Calculated properties

At the r2SCAN level, CuRhLaCa (space group Amm2) shows a spectral position of the reflectivity minimum of 440 nm and a reflectance at the local minimum of the reflection spectrum of 45 %.

According to r2SCAN, Sc4CoAu3 (space group P4/mmm) has a spectral position of the reflectivity minimum of 480 nm and a reflectance at the local minimum of the reflection spectrum of 33 %.

At the r2SCAN level, Ca2Ir2Ga (space group C2/c) shows a spectral position of the reflectivity minimum of 430 nm and a reflectance at the local minimum of the reflection spectrum of 43 %.

At the r2SCAN level, BiNbZr2 (space group P4/mmm) shows a spectral position of the reflectivity minimum of 410 nm and a reflectance at the local minimum of the reflection spectrum of 50 %.

According to r2SCAN+rVV10, InBaK2As2 (space group Pmc21) has a spectral position of the reflectivity minimum of 730 nm and a reflectance at the local minimum of the reflection spectrum of 27 %.

At the r2SCAN level, Y6Mg5In (space group Cmmm) shows a spectral position of the reflectivity minimum of 490 nm and a reflectance at the local minimum of the reflection spectrum of 51 %.

At the r2SCAN level, Ag2Mg4Ba (space group P42/mnm) shows a spectral position of the reflectivity minimum of 640 nm and a reflectance at the local minimum of the reflection spectrum of 69 %.

According to r2SCAN, IrFe3 (space group P4/mmm) has a spectral position of the reflectivity minimum of 390 nm and a reflectance at the local minimum of the reflection spectrum of 51 %.

At the r2SCAN+rVV10 level, La4SiBiSe2 (space group P2/m) shows a spectral position of the reflectivity minimum of 620 nm and a reflectance at the local minimum of the reflection spectrum of 30 %.

At the r2SCAN level, AlIrMg (space group P-62m) shows a spectral position of the reflectivity minimum of 630 nm and a reflectance at the local minimum of the reflection spectrum of 59 %.

According to r2SCAN, AcAsO (space group Cmcm) has a spectral position of the reflectivity minimum of 550 nm and a reflectance at the local minimum of the reflection spectrum of 14 %.

At the r2SCAN+rVV10 level, rock-salt LaSb (space group Fm-3m) shows a spectral position of the reflectivity minimum of 650 nm and a reflectance at the local minimum of the reflection spectrum of 35 %.

According to r2SCAN, AuPdYCa (space group Amm2) has a spectral position of the reflectivity minimum of 610 nm and a reflectance at the local minimum of the reflection spectrum of 47 %.

At the r2SCAN level, Al12IrY4 (space group Im-3m) shows a spectral position of the reflectivity minimum of 700 nm and a reflectance at the local minimum of the reflection spectrum of 54 %.

According to r2SCAN, Sn2In3PtSc3 (space group P-62m) has a spectral position of the reflectivity minimum of 560 nm and a reflectance at the local minimum of the reflection spectrum of 45 %.

At the r2SCAN+rVV10 level, NiNb2Se2S4 (space group C2/m) shows a spectral position of the reflectivity minimum of 410 nm and a reflectance at the local minimum of the reflection spectrum of 32 %.